crystal & symmetry & method & heat of formation [eV atom⁻¹] \\
\hline
LaHfFe2 & Pmm2, no. 25 & r2SCAN & 0.03 \\
rutile-type FeO2 & - & r²SCAN+U & -1.27 \\